Calculations on rock salt SrTe (space group #225) with DFT-r2SCAN yield a volumetric mass density of 4.74 g/cm3, a formation energy ΔE_cp relative to the most competing phases of -338 meV/atom and an E_coh of 4.07 eV atom⁻¹. Experiment gives it a density of 4.83 g/cm³ (rock-salt) and a cohesive energy of 660 kJ/mol (heats of formation).
With DFT-r2SCAN, we obtain for Y₃GaSe₂ (space group #71) a volumetric mass density of 5.55 g/cm3, a formation energy ΔE_cp relative to the most competing phases of 2 meV/atom, an E_coh of 5.03 eV atom⁻¹ and an electronic density of states at the Fermi level N(E_F) of 0.19 per eV per atom.
With DFT-r2SCAN, we obtain for PrGaO₃ (space group #167) a volumetric mass density of 7.40 g/cm3 and a formation energy ΔE_cp relative to the most competing phases of 6 meV/atom. When PrGaO3 (perovskite, Pnma) is measured, the density is 7.399 g/cm³ (from unit-cell volume).
Calculations on B1 MgO with DFT-r2SCAN yield a volumetric mass density of 3.63 g/cm3, a formation energy ΔE_cp relative to the most competing phases of -1584 meV/atom and an E_coh of 5.26 eV atom⁻¹. As measured, it has a density of 3.5 g/cm³ (theoretical density) and a cohesive energy of 998.57 kJ/mol (298 K).
Calculations on HfTa₃N₄ (space group #221) with DFT-r2SCAN yield a volumetric mass density of 14.88 g/cm3, a formation energy ΔE_cp relative to the most competing phases of 309 meV/atom, an E_coh of 7.36 eV atom⁻¹ and an electronic density of states at the Fermi level N(E_F) of 0.38 per eV per atom.
Calculations on SrLaTa₂O₃N₃ (space group #1) with DFT-r2SCAN yield a volumetric mass density of 8.52 g/cm3, a formation energy ΔE_cp relative to the most competing phases of 44 meV/atom and an E_coh of 6.85 eV atom⁻¹.
With DFT-r2SCAN, we obtain for ordered NiGe₀.₂₅Si₀.₇₅ (space group #11) a volumetric mass density of 6.64 g/cm3, a formation energy ΔE_cp relative to the most competing phases of 23 meV/atom, an E_coh of 4.97 eV atom⁻¹ and an electronic density of states at the Fermi level N(E_F) of 0.26 per eV per atom.
With DFT-PBEsol, we obtain for HfNi12Zn3 (space group Im-3m) a volumetric mass density of 9.91 g/cm3, a formation energy ΔE_cp relative to the most competing phases of 20 meV/atom and an electronic density of states at the Fermi level N(E_F) of 0.83 per eV per atom.
Calculations on AgZn₂InTe₄ (space group #121) with DFT-r2SCAN yield a volumetric mass density of 5.74 g/cm3, a formation energy ΔE_cp relative to the most competing phases of 11 meV/atom and an E_coh of 2.62 eV atom⁻¹.
With DFT-r2SCAN, we obtain for B20 RuSi a volumetric mass density of 8.24 g/cm3, a formation energy ΔE_cp relative to the most competing phases of -77 meV/atom and an E_coh of 6.14 eV atom⁻¹. Measurements on it find a density of 8.3 g/cm³ (cubic, T^4).
Calculations on Hg₃SeS₂ (space group #9) with DFT-r2SCAN yield a volumetric mass density of 7.60 g/cm3, a formation energy ΔE_cp relative to the most competing phases of 26 meV/atom and an E_coh of 1.85 eV atom⁻¹.
Calculations on RuBe₂ (space group #194) with DFT-r2SCAN yield a volumetric mass density of 6.95 g/cm3, a formation energy ΔE_cp relative to the most competing phases of 90 meV/atom, an E_coh of 4.97 eV atom⁻¹ and an electronic density of states at the Fermi level N(E_F) of 0.60 per eV per atom.
Calculations on Zr₃AsTe₃ (space group #11) with r²SCAN+rVV10 yield a volumetric mass density of 6.69 g/cm3, a formation energy ΔE_cp relative to the most competing phases of 16 meV/atom, an E_coh of 5.22 eV atom⁻¹ and an electronic density of states at the Fermi level N(E_F) of 0.46 per eV per atom.
With DFT-r2SCAN, we obtain for HgZn₂S₃ (space group #9) a volumetric mass density of 5.51 g/cm3, a formation energy ΔE_cp relative to the most competing phases of 19 meV/atom and an E_coh of 2.76 eV atom⁻¹.
With DFT-r2SCAN, we obtain for ZrSiO4 (space group I41/amd) a volumetric mass density of 4.63 g/cm3, a formation energy ΔE_cp relative to the most competing phases of -40 meV/atom and an E_coh of 7.04 eV atom⁻¹. When ZrSiO4 (I41/amd) is measured, the density is 4.6 g/cm³ (zircon, pycnometry).
Calculations on TlBaAg₂Te₄ (space group #107) with r²SCAN+rVV10 yield a volumetric mass density of 7.30 g/cm3, a formation energy ΔE_cp relative to the most competing phases of -2 meV/atom, an E_coh of 3.28 eV atom⁻¹ and an electronic density of states at the Fermi level N(E_F) of 0.19 per eV per atom.
With r²SCAN+rVV10, we obtain for DyICl₂ (space group #63) a volumetric mass density of 5.42 g/cm3 and a formation energy ΔE_cp relative to the most competing phases of 36 meV/atom.
With DFT-r2SCAN, we obtain for SrCa₂Ir (space group #62) a volumetric mass density of 4.92 g/cm3, a formation energy ΔE_cp relative to the most competing phases of 35 meV/atom, an E_coh of 3.53 eV atom⁻¹ and an electronic density of states at the Fermi level N(E_F) of 0.55 per eV per atom.
Calculations on In₂ZrSe₃ (space group #11) with r²SCAN+rVV10 yield a volumetric mass density of 5.69 g/cm3, a formation energy ΔE_cp relative to the most competing phases of 39 meV/atom and an E_coh of 4.19 eV atom⁻¹.
Calculations on sodalite-type Ca₄Al₆O₁₂S (space group #217) with r²SCAN+rVV10 yield a volumetric mass density of 2.49 g/cm3, a formation energy ΔE_cp relative to the most competing phases of 45 meV/atom and an E_coh of 6.24 eV atom⁻¹.
With r²SCAN+rVV10, we obtain for K₂GeSe₄ (space group #14) a volumetric mass density of 3.73 g/cm3, a formation energy ΔE_cp relative to the most competing phases of -19 meV/atom and an E_coh of 3.27 eV atom⁻¹. Experimentally, K2GeSe4 (monoclinic) has a density of 3.65 g/cm³ (X-ray density).
With r²SCAN+U, we obtain for MnPdSeO₆ (space group #163) a volumetric mass density of 5.70 g/cm3 and a formation energy ΔE_cp relative to the most competing phases of 77 meV/atom.
With DFT-r2SCAN, we obtain for HgZnSeS (space group R3m) a volumetric mass density of 6.44 g/cm3, a formation energy ΔE_cp relative to the most competing phases of 77 meV/atom and an E_coh of 2.40 eV atom⁻¹.
With DFT-r2SCAN, we obtain for ScTi₅N₄ (space group #12) a volumetric mass density of 4.85 g/cm3, a formation energy ΔE_cp relative to the most competing phases of 67 meV/atom, an E_coh of 6.30 eV atom⁻¹ and an electronic density of states at the Fermi level N(E_F) of 0.40 per eV per atom.